Compound & Space group & Theory & Result \\
\hline
Ti2Fe4Ga3 & P-3m1 & r²SCAN + spin-orbit coupling & magnetocrystalline anisotropy constant 0.25 MJ/m³; MAE 0.045 meV per magnetic atom \\
Ce2Fe17N3 & R-3m & r²SCAN + spin-orbit coupling & magnetocrystalline anisotropy constant 0.24 MJ/m³; MAE 0.022 meV per magnetic atom \\
FeY & P6$_3$/mmc & r²SCAN + spin-orbit coupling & magnetocrystalline anisotropy constant -0.19 MJ/m³; MAE -0.056 meV per magnetic atom \\
BiMn$_4$Sb$_3$ & Pmm2 & r²SCAN + spin-orbit coupling & magnetocrystalline anisotropy constant 1.34 MJ/m³; MAE 0.37 meV per magnetic atom; anisotropy field 3.4 T \\
ZnMn$_5$V$_4$ & P4/mmm & r²SCAN + spin-orbit coupling & magnetocrystalline anisotropy constant -0.18 MJ/m³; MAE -0.017 meV per magnetic atom \\
CuGdPbSe$_3$ & Cmcm & r²SCAN + spin-orbit coupling & magnetocrystalline anisotropy constant 0.036 MJ/m³; MAE 0.032 meV per magnetic atom \\
GaMnZr$_2$ & P4/mmm & r²SCAN + spin-orbit coupling & magnetocrystalline anisotropy constant 0.0002 MJ/m³; MAE 0.0001 meV per magnetic atom \\
WCo5 & P-62m & r²SCAN + spin-orbit coupling & magnetocrystalline anisotropy constant -0.10 MJ/m³; MAE -0.0084 meV per magnetic atom \\
Co$_3$FeZr$_2$ & R-3m & r²SCAN + spin-orbit coupling & magnetocrystalline anisotropy constant -0.067 MJ/m³; MAE -0.0090 meV per magnetic atom \\
NbNi14Sn & P4/mmm & r²SCAN + spin-orbit coupling & magnetocrystalline anisotropy constant 0.022 MJ/m³; MAE 0.0063 meV per magnetic atom \\
RhFe$_5$ & C2/m & r²SCAN + spin-orbit coupling & magnetocrystalline anisotropy constant 0.078 MJ/m³; MAE 0.0072 meV per magnetic atom; anisotropy field 0.084 T; theoretical maximum energy product 151 kJ/m³ \\
GdVO4 & I41/a & r²SCAN + spin-orbit coupling & magnetocrystalline anisotropy constant -0.036 MJ/m³; MAE -0.016 meV per magnetic atom \\
VCrGa & I4mm & r²SCAN + spin-orbit coupling & magnetocrystalline anisotropy constant 0.041 MJ/m³; MAE 0.0052 meV per magnetic atom \\
SnMn$_4$S$_8$ & R-3m & r²SCAN + spin-orbit coupling & magnetocrystalline anisotropy constant -0.048 MJ/m³; MAE -0.020 meV per magnetic atom \\
Al$_3$Ni$_2$MnTi$_3$ & P-62m & r²SCAN + spin-orbit coupling & magnetocrystalline anisotropy constant -0.27 MJ/m³; MAE -0.053 meV per magnetic atom \\
IrNi$_3$Co$_2$ & Cmmm & r²SCAN + spin-orbit coupling & magnetocrystalline anisotropy constant 2.79 MJ/m³; MAE 0.24 meV per magnetic atom; anisotropy field 5.8 T; magnetic hardness parameter √(K/(μ₀M_s²)) 1.55; theoretical maximum energy product 290 kJ/m³ \\
Ga$_2$Co$_3$Ge$_2$ & Immm & r²SCAN + spin-orbit coupling & magnetocrystalline anisotropy constant 0.078 MJ/m³; MAE 0.022 meV per magnetic atom \\
ThVB4 & Cmmm & r²SCAN + spin-orbit coupling & magnetocrystalline anisotropy constant 0.14 MJ/m³; MAE 0.059 meV per magnetic atom \\
BaCo12B6 & R-3m & r²SCAN + spin-orbit coupling & magnetocrystalline anisotropy constant 0.77 MJ/m³; MAE 0.078 meV per magnetic atom; anisotropy field 3.2 T; magnetic hardness parameter √(K/(μ₀M_s²)) 1.63; theoretical maximum energy product 73 kJ/m³ \\
FeZr$_2$Hf$_6$ & P-62m & r²SCAN + spin-orbit coupling & magnetocrystalline anisotropy constant 0.17 MJ/m³; MAE 0.21 meV per magnetic atom \\
chromium orthoniobate & P2/c & r²SCAN + spin-orbit coupling & magnetocrystalline anisotropy constant 0.0082 MJ/m³; MAE 0.0033 meV per magnetic atom \\
SnMn$_7$N$_2$ & P4/mmm & r²SCAN + spin-orbit coupling & magnetocrystalline anisotropy constant -0.012 MJ/m³; MAE -0.0013 meV per magnetic atom; spin contribution to the magnetization 0.33 T \\
ZnV$_2$Ti$_2$ & I4/mmm & r²SCAN + spin-orbit coupling & magnetocrystalline anisotropy constant 0.023 MJ/m³; MAE 0.0054 meV per magnetic atom \\
FeTi$_2$P & P2$_1$/m & r²SCAN + spin-orbit coupling & magnetocrystalline anisotropy constant 0.082 MJ/m³; MAE 0.029 meV per magnetic atom \\